amorphous Si₃N₄ with 4.3 NH₂ and 4.3 NH per 100 Å² of surface, full inhibitor layer of butanoic acid (bound by nPrCOOH + NH2* → C4H7O2* + NH3), supercell area 1.16 nm², surface density 4.3 molecules per nm² by r2SCAN+rVV10 (remark: one patch of a glass that a learned potential made; the slab has a lower form) → average O-Si bond length to the surface 1.67 Å, average Bader charge on each molecule's largest adsorbed fragment -0.86 e, change in cell dipole moment relative to the uninhibited surface, positive with the positive end outward -0.38 e Å